Calculated properties

At the r2SCAN+rVV10 level, triethylaluminium adsorbed on a full inhibitor layer of aniline (bound by aniline → C6H6N* + ½ H2; 1.9 per nm²), less one molecule per cell, on clean Ru(0001) surface (surface cell area 1.57 nm²) shows a minimum Al(molecule)–Ru(surface) distance of 2.50 angstrom, a precursor Al height relative to the top of the undisturbed layer (highest heavy atom) of -0.2 angstrom and an adsorbate net charge from Bader analysis of 0.44 e.